{"compound": "α-cristobalite SiO2(101) with 4.9 single silanols per nm²", "system": "band of the bend of OH bonded to Si (mixed with the Si-O stretch of OH bonded to Si; motion of the slab's own bonds; 2 modes per cell) at the reacting site after the step O-MoOCl3* + H → O-MoOCl2* + HCl (earlier: MoOCl4 binds at O-H and loses Cl as HCl), 1.6 nm² cell", "method": "rev-vdW-DF2", "remark": "such values missed their lab check in r2SCAN+rVV10; the product may have lower forms", "harmonic wavenumber (intensity-weighted mean) [cm-1]": 893}
{"compound": "lone Co adatom at a square-microfaceted A step on Rh(111)", "method": "transition-state theory on r2SCAN+rVV10 with PBEsol's prefactor", "remark": "this method missed its lab check on barriers; the slab's magnetism may be an artefact", "rate per path of hopping on the terrace (25 °C) [s⁻¹]": 1.5e+10, "rate per path of hopping on the terrace (100 °C) [s⁻¹]": 4.5e+10, "rate per path of hopping on the terrace (250 °C) [s⁻¹]": 1.5e+11}
{"compound": "sapphire (Al2O3)", "system": "lanthanum–lanthanum defect pair (La_Al–La_Al), charge -1, spin 1/2, about C1 symmetry, nucleus: Al with 6 O at 1.81 to 1.99 Å, 3.86 Å from the atom with the most spin", "method": "HSE06", "remark": "the isotropic part lacks core polarization", "isotropic ²⁷Al hyperfine coupling a [MHz]": 54.5, "axial ²⁷Al hyperfine coupling b (A∥ = a + 2b) [MHz]": 1.59}
{"compound": "aqueous-phase reaction in which peroxyacetic acid oxidizes the Si–H bond of the silicon model cluster SiH2(SiH3)–H", "system": "single-step oxidation in 1 M etchant, 3 extra water molecules treated explicitly", "method": "ωB97M-V/SMD//B3LYP-D4", "remark": "this method missed its lab check", "electronic energy of the reactant complex relative to the separated reactants [kJ/mol]": -24.4, "electronic energy of the transition state relative to the separated reactants (Si-O forms, H-O forms, Si-H breaks, O-O breaks and H transfer) [kJ/mol]": 94.2, "electronic energy of the product complex relative to the separated reactants [kJ/mol]": -454.2}
{"compound": "V_O–H complex near the interface of Al2O3 with As-terminated In0.5Ga0.5As(001)", "system": "a-Al2O3 region, 1.8 Å from interface 1 (top face of As-terminated In0.5Ga0.5As(001) facing Al2O3)", "method": "HSE06", "remark": "one site in one model", "net spin moment (charge state -1) [μB]": 0.00, "length of the H atom's shortest bond, to Al (charge state -1) [Å]": 1.754, "intrinsic atomic orbital (IAO) charge of the H atom (charge state -1) [e]": -0.28}
{"compound": "one Ne atom on free-standing graphene with a trivacancy", "method": "rev-vdW-DF2 on r2SCAN+rVV10 geometries", "remark": "r2SCAN+rVV10 missed its lab check on the few such cases measured", "adsorption energy (in its physisorption well, negative if bound) [eV]": -0.040}
{"compound": "tetragonal SrTiO3", "space_group": "I4/mcm", "system": "Hg on Ti's site, net spin 0 μB at charge +2 and 1 μB at charge +1", "method": "HSE06", "remark": "one charge is never the lowest (negative U); depends on the cell's size; may include a distortion of the host itself", "transition level above valence band (+2/+1) [eV]": 1.12, "transition level below conduction band (+2/+1) [eV]": 2.23}
{"compound": "TiB2", "space_group": "P6/mmm", "system": "fluorine trapped by the titanium vacancy, F adjacent to 1 B, relative to the defect-free crystal and gas-phase F2, pure Ti as reservoir for the removed Ti", "method": "r2SCAN+rVV10 on rescaled r2SCAN geometries", "remark": "not checked against measurements", "solution energy (without zero-point energy) [eV]": 5.87, "solution energy (with zero-point energy from r2SCAN) [eV]": 5.91}
{"compound": "homogeneous gas reaction SiH(CH3)3 + GeH2 → CH3Si(CH3)2GeH3 (bond insertion)", "method": "ωB97M-V//ωB97X-D3(BJ)", "remark": "this method missed its lab check on activation energies; a lower saddle may exist", "activation enthalpy at 298 K (from separated reactants, singlet path) [kJ/mol]": -27.0}
{"compound": "SiH2CH3 adsorbed on Si-terminated CoSi2(111) precovered with 2.7 Me-amd per nm²", "system": "1.49 nm² cell, Me-amd: N,N'-dimethylacetamidinate", "method": "optB88-vdW//rev-vdW-DF2", "remark": "the same calculation in rev-vdW-DF2 missed its lab check on clean surfaces; an adsorbed state may be short-lived; the layer has a lower arrangement that the search missed; the clean surface's cell may differ in width", "change in adsorption energy from the clean surface (positive if weaker) [eV]": -0.19}
{"compound": "diffusion of the interstitial H along the coincidence interface of RuAl(110) with Ta-terminated WC-type TaN(0001)", "system": "matched at 6:10 surface cells, rotated by 24.7°, TaN strained by 1.6% and -0.5%", "method": "r2SCAN", "remark": "this method missed its lab check; an idealized interface", "migration barrier (along [001]) [eV]": 0.55, "migration barrier (along [1-10]) [eV]": 0.55, "migration barrier in the easiest direction minus the bulk's [eV]": 0.35, "migration barrier in the easiest direction minus the bulk's, plus the segregation energy [eV]": -0.07}
{"compound": "4H-SiC", "space_group": "P63mc", "system": "S on C's site next to interstitial O, in its lowest form at each charge", "method": "DD-r2SCAN", "remark": "not checked against measurements", "lowest principal value of the elastic dipole (positive if it expands the crystal) (charge 0) [eV]": 24.3, "middle principal value of the elastic dipole (positive if it expands the crystal) (charge 0) [eV]": 25.6, "highest principal value of the elastic dipole (positive if it expands the crystal) (charge 0) [eV]": 29.1}
{"compound": "H/Mo(110) at a coverage of 4.8 atoms/nm²", "system": "recoil ejection of MoH from the surface, recoil of 7.958 eV along the outward normal given to the entire MoH group with the ligands it shares with neighbours, 10 Mo–Mo, 1 Mo–H and 2 H–Mo surface bonds, Mo 1.10 Å beneath the top atom, cell area 0.84 nm², 0 K, one trajectory", "method": "r2SCAN molecular dynamics", "angle of its flight from the normal (as the Mo comes clear) [degrees]": 8, "kinetic energy of its lateral motion (as the Mo comes clear) [eV]": 0.01, "kinetic energy of the slab (as the Mo comes clear) [eV]": 0.26, "largest displacement in the slab (as the Mo comes clear) [Å]": 0.48}
{"compound": "amorphous gallium zinc oxide with an atomic Ga:Zn ratio of 5:1", "system": "O atom (bonded to 2 Ga and 1 Zn; 3.96 Å from the defect) at interstitial H (charge -1; as H on metal; nearest metals Zn at 1.6 Å, Ga at 1.8 Å, Ga at 2.7 Å, Ga at 2.8 Å and Ga at 2.8 Å)", "method": "r2SCAN", "remark": "not checked against measurements; a learned potential made the glass; usually not the lowest form at this charge; without the cell's charged background, about 0.2 eV higher per unit of positive charge; with the core hole its sign may differ", "initial-state O 1s binding-energy shift (relative to its element's mean in the defect-free film) [eV]": -0.05, "initial-state O 1s binding-energy shift (relative to the same atom without the defect) [eV]": 0.01}
{"compound": "a-In–Ga–Zn–O with cation ratio In:Ga:Zn = 1:1:2", "system": "O atom (bonded to 2 Ga and 1 Zn; 3.95 Å from the defect) at an O vacancy holding one H (charge +1; as H on metal; the missing O was bonded to 1 In, 1 Ga and 2 Zn; nearest metals Ga at 1.8 Å, Zn at 2.2 Å, In at 2.5 Å, Zn at 2.9 Å and Ga at 3.2 Å)", "method": "LAK on r2SCAN geometries", "remark": "such values missed their lab check; a learned potential made the glass", "quadrupole coupling C_Q of ¹⁷O [MHz]": 3.62}
{"compound": "Be at an Ti site in a-Ti38B25N37", "system": "site-averaged", "method": "PBEsol on r2SCAN geometries", "remark": "not checked against measurements; a learned potential made the glass", "substitution energy (against bulk Be and bulk Ti) [eV]": 1.97}
{"compound": "Si dangling bond back-bonded to three Si atoms near the SiO2/Si(001) interface (model 3)", "system": "0.8 Å into the Si from interface 2, total charge 0, reaction: Si• + HF → Si-F + H", "method": "LC-ωPBE", "remark": "one path at one site in one model; the released atom ends up bonded, not free; the products have a lower arrangement; not checked against measurements", "energy of the final state relative to the neutral dangling bond alone and HF in the gas [eV]": -0.15}
{"compound": "N2H4(ads) → NH2NH(ads) + H(ads) on Ru(10-15) with 1.2 nm⁻² of preadsorbed 2,4-dimethylpentadienyl", "system": "1.69 nm² cell, dmpd: 2,4-dimethylpentadienyl", "method": "rev-vdW-DF2", "N-H distance in the transition state (breaking bond) [Å]": 1.51, "magnitude of the transition state's imaginary frequency (rigid slab) [cm-1]": 1230, "net Bader charge on the adsorbate in the transition state [e]": -0.20, "zero-point correction to the forward barrier [eV]": -0.24}
{"compound": "baddeleyite (ZrO2)", "system": "yttrium–magnesium defect pair (Y_Zr–Mg_Zr), lowest-energy configuration for each charge state", "method": "r2SCAN", "remark": "the pair may not be bound; its two charges lie on unlike sites or axes; not checked against measurements", "transition level above valence band (-1/-3) [eV]": 0.79, "pressure coefficient of the transition level's height above the valence band (-1/-3) [meV/GPa]": 7, "pressure coefficient of the transition level's depth below the conduction band (-1/-3) [meV/GPa]": -7}
{"compound": "PtAl2", "space_group": "Fm-3m", "system": "Ni on Al's site", "method": "PBEsol on r2SCAN geometries", "remark": "not checked against measurements", "solution energy (against bulk Ni and bulk Al) [eV]": 1.44}
{"compound": "Si(100)-(2×1):F with F–Si–Si–F dimers", "system": "Al atom (bonded to O and 2 C, and to F of the surface) of intact adsorbed AlMe2(OiPr), at a coverage of 0.85/nm²", "method": "r2SCAN+rVV10", "remark": "at best metastable, as a reacted form is lower", "bond length Al-O [Å]": 1.89, "bond length Al-C [Å]": 1.94, "bond length Al-F (to the surface) [Å]": 1.86, "height above the adsorbate-free surface's top heavy atom [Å]": 1.4}
{"compound": "AlN", "system": "hydrogen–gallium defect pair (H_i–Ga_Al), charge 0, spin 1/2, about Cs symmetry, nucleus: Ga with 4 N at 1.94 to 1.95 Å, part of the defect, 2.46 Å from the atom with the most spin", "method": "DD-PBE0 on HSE06 geometries", "remark": "this charge is never the stable one; the isotropic part lacks core polarization", "isotropic ⁶⁹Ga hyperfine coupling a [MHz]": 18.7, "axial ⁶⁹Ga hyperfine coupling b (A∥ = a + 2b) [MHz]": 1.36}
{"compound": "a-In–Ga–Zn–O with cation ratio In:Ga:Zn = 1:2:1", "system": "O atom (neighbours Ga at 1.86 Å (which has 4 O), Ga at 1.88 Å (4 O), Zn at 2.08 Å (4 O)), defect-free, quenched sample 5, rearranged to a lower-energy structure, broadened by 1 eV, energy axis aligned to the experimental ZnO peak", "method": "LAK with a full core hole on r2SCAN geometries", "remark": "such values missed their lab check; a learned potential made the glass", "onset of the O K-edge absorption (where the cross-section reaches 0.25 Mb) [eV]": 532.21, "centroid of the O K-edge absorption (over 528 to 548 eV) [eV]": 538.41, "peak energy of the O K-edge absorption (1st of 2 peaks) [eV]": 534.7, "peak energy of the O K-edge absorption (2nd of 2 peaks) [eV]": 538.2}
{"compound": "tetragonal ZrO2:Sc,W (P42/nmc, 12.5% Sc and 6.25% W relative to all cations)", "system": "σ = 0, single SQS configuration, Zr26Sc4W2O64", "method": "HSE06", "remark": "the same calculation in r2SCAN+rVV10 missed its lab check; the tetragonal cell is distorted, and is tetragonal only on average", "mean static permittivity (at fixed strain)": 46.3, "lowest principal static permittivity (at fixed strain)": 22.4, "middle principal static permittivity (at fixed strain)": 50.3, "highest principal static permittivity (at fixed strain)": 66.2}